First-principles data

uncovered (111) face of aluminum, surface Al atom (bonded to 8 Al, and to O of the adsorbate; 0.2 Å above the adsorbate-free surface's top heavy atom) beside the adsorbed product of the step MoO2Cl2 → MoO2Cl* + Cl*, coverage 0.91 × 10¹⁴ cm⁻² by r2SCAN+rVV10 (remark: not fully relaxed in its magnetic state; the product may have lower forms) → length of the shortest aluminum–aluminum bond 2.77 Å, longest Al–Al bond 3.02 Å, distance from surface Al to the bonded O atom of the adsorbate 1.81 Å